{"formula": "amorphous InGaZnO4 of low density (4.75 g/cm³)", "case": "O atom (bonded to 3 In and 1 Zn; 3.91 Å from the defect) at an O vacancy (charge +2; the missing O was bonded to 1 In, 1 Ga and 2 Zn; nearest metals Zn at 1.9 Å, Ga at 2.2 Å, In at 2.6 Å, Zn at 2.7 Å and Zn at 3.0 Å)", "xc": "LAK on r2SCAN geometries", "remark": "such values missed their lab check; a learned potential made the glass; includes a lasting rearrangement of the glass", "¹⁷O quadrupolar coupling constant C_Q [MHz]": 2.44}
{"formula": "amorphous In-Zn mixed oxide with a molar In-to-Zn ratio of 2:1", "case": "O atom (bonded to 3 In and 1 Zn at 1.98 to 2.33 Å), defect-free, quenched sample 5", "xc": "r2SCAN with semicore states", "remark": "such values missed their lab check; a learned potential made the glass; the sign means little, as η is near 1", "¹⁷O quadrupolar coupling constant C_Q [MHz]": -3.01}
{"formula": "amorphous indium gallium zinc oxide with an atomic ratio of In:Ga:Zn = 3:2:1", "case": "O atom (bonded to 1 In, 1 Ga and 1 Zn; 3.03 Å from the defect) at interstitial H (charge -1; as H on metal; nearest metals Ga at 1.7 Å, Ga at 1.9 Å, Ga at 2.8 Å, Ga at 2.9 Å and In at 3.3 Å)", "xc": "LAK on r2SCAN geometries", "remark": "such values missed their lab check; a learned potential made the glass; usually not the lowest form at this charge", "¹⁷O quadrupolar coupling constant C_Q [MHz]": 4.97}
{"formula": "amorphous Ga-Zn mixed oxide with a molar Ga-to-Zn ratio of 1:1", "case": "O atom (neighbours Ga at 1.82 Å (which has 4 O), Ga at 1.86 Å (4 O), Zn at 1.93 Å (3 O); 2.8 Å from the defect) at an O vacancy holding one H (charge +1; as H on metal; the missing O was bonded to 2 Ga and 1 Zn; nearest metals Ga at 1.8 Å, Zn at 2.0 Å, Ga at 3.1 Å, Ga at 3.5 Å and Zn at 3.6 Å)", "xc": "LAK on r2SCAN geometries", "remark": "such values missed their lab check; a learned potential made the glass", "¹⁷O quadrupolar coupling constant C_Q [MHz]": 4.98, "ηQ": 0.26}
{"formula": "amorphous In-Ga oxide (In:Ga = 1:2)", "case": "O atom (bonded to 1 In and 2 Ga; 2.84 Å from the defect) at an O vacancy (charge +2; the missing O was bonded to 3 Ga; nearest metals Ga at 1.9 Å, Ga at 2.2 Å, Ga at 2.6 Å, In at 2.8 Å and Ga at 3.1 Å)", "xc": "HSE06 on r2SCAN geometries", "remark": "such values missed their lab check; a learned potential made the glass; includes a lasting rearrangement of the glass; the sign means little, as η is near 1", "¹⁷O quadrupolar coupling constant C_Q [MHz]": 5.33}
{"formula": "amorphous indium gallium zinc oxide with an atomic ratio of In:Ga:Zn = 1:3:2", "case": "O atom (bonded to 2 Ga and 1 Zn; 3.35 Å from the defect) at an O vacancy holding one H (charge +1; as H on metal; the missing O was bonded to 2 In and 1 Ga; nearest metals In at 1.9 Å, In at 2.1 Å, Ga at 2.8 Å, Zn at 3.3 Å and Ga at 3.4 Å)", "xc": "r2SCAN meta-GGA", "remark": "such values missed their lab check; a learned potential made the glass", "¹⁷O quadrupolar coupling constant C_Q [MHz]": 5.19, "ηQ": 0.38}
{"formula": "amorphous In-Zn mixed oxide with a molar In-to-Zn ratio of 1:2", "case": "O atom (bonded to 2 In and 1 Zn; to 3 In and 2 Zn without the defect; 3.47 Å from the defect) at an O vacancy holding one H (charge +1; as H on metal; the missing O was bonded to 3 In and 2 Zn; nearest metals Zn at 1.9 Å, In at 2.1 Å, In at 2.5 Å, In at 2.7 Å and Zn at 2.7 Å)", "xc": "r2SCAN meta-GGA", "remark": "such values missed their lab check; a learned potential made the glass", "¹⁷O quadrupolar coupling constant C_Q [MHz]": 2.47, "ηQ": 0.68}
{"formula": "amorphous In-Ga mixed oxide with a molar In-to-Ga ratio of 2:1", "case": "O atom (bonded to 4 In; 3.89 Å from the defect) at an O vacancy holding one H (charge -1; as H on metal; the missing O was bonded to 2 In and 1 Ga; nearest metals In at 1.9 Å, In at 2.0 Å, Ga at 2.8 Å, In at 3.4 Å and In at 3.4 Å)", "xc": "HSE06 on r2SCAN geometries", "remark": "such values missed their lab check; a learned potential made the glass; it may ionize in a larger cell; metals trap two of the electrons, and in HSE06 such forms are almost never as stable as charge +1; includes a lasting rearrangement of the glass", "¹⁷O quadrupolar coupling constant C_Q [MHz]": -2.04}
{"formula": "amorphous Ga2O3 (a-Ga2O3)", "case": "O atom (bonded to 4 Ga; 3.76 Å from the defect) at interstitial H (charge +1; as a hydroxyl; nearest metals Ga at 2.4 Å, Ga at 2.4 Å, Ga at 2.6 Å, Ga at 2.7 Å and Ga at 3.4 Å)", "xc": "LAK on r2SCAN geometries", "remark": "such values missed their lab check; a learned potential made the glass; the sign means little, as η is near 1", "¹⁷O quadrupolar coupling constant C_Q [MHz]": -2.51}
{"formula": "amorphous Ga-Zn mixed oxide with a molar Ga-to-Zn ratio of 1:5", "case": "O atom (bonded to 1 Ga and 2 Zn; 2.30 Å from the defect) at interstitial H (charge -1; as H on metal; nearest metals Zn at 1.6 Å, Zn at 1.7 Å, Zn at 3.1 Å, Zn at 3.5 Å and Ga at 3.5 Å)", "xc": "LAK on r2SCAN geometries", "remark": "such values missed their lab check; a learned potential made the glass; usually not the lowest form at this charge; includes a lasting rearrangement of the glass", "¹⁷O quadrupolar coupling constant C_Q [MHz]": 3.78}
{"formula": "amorphous indium gallium zinc oxide with an atomic ratio of In:Ga:Zn = 3:1:1", "case": "O atom (bonded to 3 In and 1 Zn at 1.91 to 2.46 Å), defect-free, quenched sample 6", "xc": "r2SCAN with semicore states", "remark": "such values missed their lab check; a learned potential made the glass; the sign means little, as η is near 1", "¹⁷O quadrupolar coupling constant C_Q [MHz]": -3.10}
{"formula": "amorphous Ga-Zn mixed oxide with a molar Ga-to-Zn ratio of 2:1", "case": "O atom (bonded to 1 Ga and 2 Zn; 3.26 Å from the defect) at an O vacancy holding one H (charge +1; as H on metal; the missing O was bonded to 3 Ga; nearest metals Ga at 1.6 Å, Ga at 2.7 Å, Ga at 3.2 Å, Ga at 3.4 Å and Zn at 3.4 Å)", "xc": "LAK on r2SCAN geometries", "remark": "such values missed their lab check; a learned potential made the glass", "¹⁷O quadrupolar coupling constant C_Q [MHz]": 3.99}
{"formula": "amorphous In-Ga-Zn oxide (In:Ga:Zn = 2:1:3)", "case": "O atom (neighbours Ga at 1.92 Å (which has 4 O), In at 2.24 Å (5 O), In at 2.24 Å (6 O), In at 2.27 Å (6 O); 1.68 Å from the defect) at an O vacancy with one H 3.7 Å away (charge +1; as H on metal; the missing O was bonded to 3 In and 2 Zn; the metals nearest to the vacant site are Zn at 2.2 Å, In at 2.2 Å, In at 2.3 Å, In at 2.5 Å and Zn at 2.5 Å)", "xc": "LAK on r2SCAN geometries", "remark": "such values missed their lab check; a learned potential made the glass", "¹⁷O quadrupolar coupling constant C_Q [MHz]": 2.58, "ηQ": 0.78}
{"formula": "amorphous In-Ga-Zn oxide (In:Ga:Zn = 1:4:1)", "case": "O atom (bonded to 1 In, 2 Ga and 1 Zn; 3.78 Å from the defect) at interstitial H (charge +1; as a hydroxyl; nearest metals Ga at 2.3 Å, Ga at 2.4 Å, Zn at 2.5 Å, Zn at 2.6 Å and Ga at 3.1 Å)", "xc": "HSE06 on r2SCAN geometries", "remark": "such values missed their lab check; a learned potential made the glass", "¹⁷O quadrupolar coupling constant C_Q [MHz]": -4.59}
{"formula": "amorphous In-Zn oxide (In:Zn = 5:1)", "case": "O atom (bonded to 3 In and 1 Zn; 3.98 Å from the defect) (the lower in coupling of 2 such) at interstitial H (charge +1; as a hydroxyl; nearest metals In at 2.6 Å, In at 2.7 Å, In at 2.7 Å, In at 2.8 Å and In at 2.8 Å)", "xc": "r2SCAN meta-GGA", "remark": "such values missed their lab check; a learned potential made the glass", "¹⁷O quadrupolar coupling constant C_Q [MHz]": 2.35, "ηQ": 0.30}
{"formula": "amorphous indium gallium zinc oxide with an atomic ratio of In:Ga:Zn = 4:1:1", "case": "O atom (bonded to 3 In; 3.53 Å from the defect) at an O vacancy holding one H (charge -1; as H on metal; the missing O was bonded to 2 In, 1 Ga and 1 Zn; nearest metals In at 1.7 Å, Ga at 1.8 Å, Zn at 2.3 Å, In at 2.5 Å and Zn at 3.8 Å)", "xc": "LAK on r2SCAN geometries", "remark": "such values missed their lab check; a learned potential made the glass; metals trap two of the electrons, and in HSE06 such forms are almost never as stable as charge +1", "¹⁷O quadrupolar coupling constant C_Q [MHz]": 3.79}
{"formula": "amorphous In-Ga oxide (In:Ga = 1:1)", "case": "O atom (bonded to 1 In and 2 Ga; 3.81 Å from the defect) at an O vacancy (charge +2; the missing O was bonded to 3 In and 1 Ga; nearest metals In at 2.0 Å, In at 2.1 Å, Ga at 2.3 Å, In at 2.5 Å and Ga at 3.3 Å)", "xc": "HSE06 on r2SCAN geometries", "remark": "such values missed their lab check; a learned potential made the glass", "¹⁷O quadrupolar coupling constant C_Q [MHz]": 4.73}
{"formula": "amorphous Ga-Zn mixed oxide with a molar Ga-to-Zn ratio of 1:2", "case": "O atom (bonded to 1 Ga and 3 Zn; 3.09 Å from the defect) at interstitial H (charge -1; as H on metal; nearest metals Zn at 1.6 Å, Zn at 1.6 Å, Ga at 3.0 Å, Zn at 3.5 Å and Zn at 3.6 Å)", "xc": "LAK on r2SCAN geometries", "remark": "such values missed their lab check; a learned potential made the glass; usually not the lowest form at this charge; includes a lasting rearrangement of the glass", "¹⁷O quadrupolar coupling constant C_Q [MHz]": -2.47}
{"formula": "amorphous indium gallium zinc oxide with an atomic ratio of In:Ga:Zn = 1:3:6", "case": "O atom (bonded to 1 Ga and 3 Zn; 3.36 Å from the defect) at an O vacancy with one H 4.0 Å away (charge -1; as H on metal; the missing O was bonded to 2 Ga and 2 Zn; the metals nearest to the vacant site are Ga at 1.3 Å, Zn at 1.8 Å, Zn at 2.0 Å, Zn at 3.1 Å and Ga at 3.6 Å)", "xc": "r2SCAN meta-GGA", "remark": "such values missed their lab check; a learned potential made the glass; metals trap two of the electrons, and in HSE06 such forms are almost never as stable as charge +1; includes a lasting rearrangement of the glass", "¹⁷O quadrupolar coupling constant C_Q [MHz]": 2.53, "ηQ": 0.75}
{"formula": "amorphous In-Ga-Zn oxide (In:Ga:Zn = 2:1:2)", "case": "O atom (bonded to 3 In and 1 Zn at 1.96 to 2.19 Å), defect-free, quenched sample 6", "xc": "r2SCAN with semicore states", "remark": "such values missed their lab check; a learned potential made the glass", "¹⁷O quadrupolar coupling constant C_Q [MHz]": 1.95}
{"formula": "amorphous indium gallium zinc oxide with an atomic ratio of In:Ga:Zn = 10:1:1", "case": "O atom (bonded to 4 In; 3.17 Å from the defect) at an O vacancy holding one H (charge +1; as H on metal; the missing O was bonded to 3 In and 1 Zn; nearest metals In at 2.2 Å, In at 2.3 Å, Zn at 2.7 Å, In at 2.7 Å and Zn at 3.6 Å)", "xc": "HSE06 on r2SCAN geometries", "remark": "such values missed their lab check; a learned potential made the glass", "¹⁷O quadrupolar coupling constant C_Q [MHz]": 2.92}
{"formula": "amorphous indium gallium zinc oxide with an atomic ratio of In:Ga:Zn = 5:1:6", "case": "O atom (bonded to 1 In and 2 Zn at 1.86 to 2.03 Å), defect-free, quenched sample 5", "xc": "LAK on r2SCAN geometries", "remark": "such values missed their lab check; a learned potential made the glass", "¹⁷O quadrupolar coupling constant C_Q [MHz]": 3.78}
{"formula": "amorphous Ga-Zn mixed oxide with a molar Ga-to-Zn ratio of 5:1", "case": "O atom (bonded to 3 Ga; 2.80 Å from the defect) at an O vacancy (charge +2; the missing O was bonded to 3 Ga; nearest metals Ga at 2.0 Å, Ga at 2.1 Å, Ga at 2.7 Å, Ga at 2.7 Å and Zn at 3.2 Å)", "xc": "HSE06 on r2SCAN geometries", "remark": "such values missed their lab check; a learned potential made the glass", "¹⁷O quadrupolar coupling constant C_Q [MHz]": 6.37}
{"formula": "amorphous In-Ga mixed oxide with a molar In-to-Ga ratio of 1:5", "case": "O atom (bonded to 1 In and 2 Ga; 3.17 Å from the defect) at an O vacancy holding two H (charge 0; as two H on metals; the missing O was bonded to 1 In and 2 Ga; nearest metals Ga at 2.0 Å, In at 2.0 Å, Ga at 2.4 Å, Ga at 3.0 Å and Ga at 3.2 Å)", "xc": "LAK on r2SCAN geometries", "remark": "such values missed their lab check; a learned potential made the glass", "¹⁷O quadrupolar coupling constant C_Q [MHz]": 2.88}